single Cr atom adsorbed on the pristine β-Mo2N(001) surface by rev-vdW-DF2 => nearest-neighbour distance to N at the saddle point for the most facile hop 2.36 Å, height above the topmost atom of the clean surface at the saddle point of the lowest-barrier hop 1.69 Å, Bader charge at the saddle point for the most favorable hop 0.29 e, magnitude of the adatom's Hirshfeld spin moment at the transition state of the lowest-barrier hop 3.83 μ_B